Simulation summary

## gaseous Ge2, name: digermanium
binary-encounter-Bethe (BEB) theory on G0W0 levels//ωB97X-D3(BJ) results
remark: not checked against measurements
Maxwellian electron-impact ionization rate coefficient at T_e = 2 eV: 1.6e-15 m³/s
Maxwellian electron-impact ionization rate coefficient at T_e = 3 eV: 7.8e-15 m³/s
Maxwellian electron-impact ionization rate coefficient at T_e = 5 eV: 3.2e-14 m³/s
Maxwellian electron-impact ionization rate coefficient at T_e = 10 eV: 1.1e-13 m³/s

## anatase TiO₂, substitutional Al impurity at the Ti site next to a substitutional Y impurity at the Ti site, most stable geometry for each charge state
HSE06 results
remark: not checked against measurements
lowest principal elastic dipole moment at charge -2 and E_F = E_v (positive sign: defect expands the lattice): 13.3 eV
P_2 (principal elastic dipole components ordered P_1 ≤ P_2 ≤ P_3, positive = expansive), q = -2, E_F = E_VBM: 19.5 eV
maximum eigenvalue of the elastic dipole tensor P_ij for q = -2 and E_F = E_VBM (positive = expansive): 20.4 eV

## HfO2 (Pca21), Zr on Hf's site next to interstitial O, charge -1, spin 1/2, about C1 symmetry, nucleus: O with 3 Hf at 2.05 to 2.15 Å, 2.48 Å from the atom with the most spin
HSE06 results
remark: this charge is never the stable one; the electron may be partly the host's own
oxygen-17 hyperfine interaction tensor eigenvalue closest to zero: -0.87 MHz
intermediate-magnitude principal value of the ¹⁷O hyperfine tensor: -0.99 MHz
¹⁷O principal hyperfine coupling constant (largest in magnitude): -16.6 MHz
core contribution to the ¹⁷O Fermi contact term: 4.19 MHz

## amorphous Ga-Zn mixed oxide with a molar Ga-to-Zn ratio of 1:1, Ga atom (bonded to 4 O; 3.00 Å from the defect) (the higher in coupling of 2 such) at interstitial H (charge -1; as a hydroxyl; nearest metals Zn at 2.2 Å, Zn at 2.4 Å, Ga at 2.5 Å, Ga at 3.0 Å and Ga at 3.0 Å)
r2SCAN results
remark: such values missed their lab check; a learned potential made the glass; metals trap two of the electrons; includes a lasting rearrangement of the glass
⁷¹Ga quadrupole coupling C_Q (eQV_zz/h): 16.9 MHz
EFG tensor asymmetry: 0.84

## Ge(111), with one H on each top Ge atom, etch step (*Ge)GeH(OH)2 + HF(g) + H2O(g) → *GeH + GeHF(OH)2(g) + H2O(g) (HF breaking the last Ge-Ge back bond, with H2O as the proton's relay), 1.25 nm² cell
r2SCAN+rVV10 results
dipole moment change Δμ_z per cell (z pointing out of the surface, after minus before the step, any volatile product removed): 0.03 e Å

## monoclinic ZrO₂, substitutional Nb impurity at the Zr site, overall spin moment 0 μB when the defect charge is +1, 1 μB when it is 0
r2SCAN results
remark: such energies were too low in their lab check
vertical emission energy for recombination of a conduction band electron with the defect in charge state +1: 0.19 eV
vertical electron photoionization energy of the defect in charge state 0: 1.73 eV

## BAs (F-43m) with a substitutional oxygen concentration of 1.1×10²¹ cm⁻³ (3.12% of the arsenic sublattice), non-SOC calculation, ordered array of charge-neutral dopants, local symmetry C_2v, undoped lattice constants from r2SCAN
LAK on r2SCAN geometries results
remark: not checked against measurements; another form is close in energy, and other methods may prefer it
calculated mean height above the valence band edge of the minority-spin impurity band in the forbidden gap: 1.56 eV
calculated minimum energy E_min of the impurity-derived minority-spin gap states (vs. VBM): 1.23 eV
calculated minority-spin in-gap impurity band maximum above the valence band edge: 1.72 eV
occupancy of the minority-spin in-gap impurity band: 0.0 %
projection of the spin-down (minority) in-gap impurity band onto the O atom: 5 %
contribution of the atoms neighboring O to the minority-spin in-gap impurity band: 41 %

## gas-phase ion-pair formation e⁻ + GaMe(NMe2)2 → GaMe(NMe2)⁻ + NMe2⁺ (rearranged) + e⁻
ωB97M-V//ωB97X-D3(BJ) results
remark: not checked against measurements
thermodynamic threshold energy at 0 K: 7.66 eV

## amorphous In-Ga-Zn-O (In:Ga:Zn = 2:3:1), In atom (with a share of the trapped electrons; neighbours O at 2.10, 2.13 and 2.16 Å; nearest metal Ga at 2.65 Å; 1.34 Å from the defect) at an O vacancy (charge 0; the missing O was bonded to 1 In and 2 Ga; nearest metals In at 1.3 Å, Ga at 1.8 Å, Ga at 2.4 Å, In at 3.3 Å and Zn at 3.5 Å)
HSE06 ΔSCF on r2SCAN geometries results
remark: not checked against measurements; a learned potential made the glass
In 3d core-level shift (CLS) from the mean In binding energy in the pristine film: -0.07 eV

## α-Al2O3 (R-3c), Te on O's site, net spin 1 μB at charge -1 and 0 μB at charge -2
DD-r2SCAN results
remark: one charge is never the lowest (negative U)
(-/2-) charge transition level above the VBM: 9.01 eV
(-/2-) charge transition level below the CBM: 1.13 eV

## α-quartz SiO₂, substitutional Hf impurity at the Si site next to interstitial Cu, charge 0, spin 1/2, about C1 symmetry, nucleus: Si with 4 O at 1.59 to 1.62 Å, 4.72 Å from the atom with the most spin
HSE06 results
remark: this charge is never the stable one; the isotropic part lacks core polarization
Si-29 contact hyperfine constant: -7.20 MHz
anisotropic ²⁹Si hyperfine constant b (A∥ = a + 2b): -0.35 MHz

## O₃(ads) → O₂(ads) + O(ads) on the Ir(100) surface
harmonic transition-state theory on optB88-vdW//rev-vdW-DF2 results
remark: the same calculation in rev-vdW-DF2 missed its lab check on barriers; it probably has a faster way to split; no saddle, as the path falls straight to the products; a reactant or product has no intact minimum
log10 of the reverse rate constant in s⁻¹ at 300 °C, per site at unit coverages: -8.0

## rock-salt MgO, substitutional Mn impurity at the Mg site, charge +1, spin 2, about D4h symmetry, nucleus: Mg with 6 O at 2.07 to 2.11 Å, 4.24 Å from the atom with the most spin, mean of 2 alike
DD-PBE0 on HSE06 geometries results
e²qQ/h for ²⁵Mg: -1.79 MHz
Voronoi spin population of the atom: 0.004 electrons

## monoclinic As₂Te₃, substitutional K impurity at the As site, at the 4i position with 3 Te nearest neighbours, average bond length 2.67 Å, with elemental reservoirs
r2SCAN+rVV10 with HSE06 band edges results
remark: a lower state may be missing; not checked against measurements
formation energy with the Fermi level at midgap: -1.17 eV
thermodynamically stable charge state at E_F = E_VBM + E_g/2: -2 e

## gaseous Bi(NMe2)3, name: tris(dimethylamido)bismuth
binary-encounter-Bethe (BEB) theory on G0W0 levels//ωB97X-D3(BJ) results
remark: not checked against measurements
Maxwellian electron-impact ionization rate coefficient at T_e = 2 eV: 1.5e-15 m³/s
Maxwellian electron-impact ionization rate coefficient at T_e = 3 eV: 9.4e-15 m³/s
Maxwellian electron-impact ionization rate coefficient at T_e = 5 eV: 5.1e-14 m³/s
Maxwellian electron-impact ionization rate coefficient at T_e = 10 eV: 2.4e-13 m³/s

## bare (100) face of TiN, C atom (bonded to 3 H and B) of intact adsorbed BMe3, areal coverage of 0.86 per square nanometer
RPBE ΔSCF on r2SCAN+rVV10 geometries results
remark: its lab check passed, but had no case like this; the hole is probably overscreened in this small cell
C 1s BE (vs. E_F, one-point calibration to experiment): 284.68 eV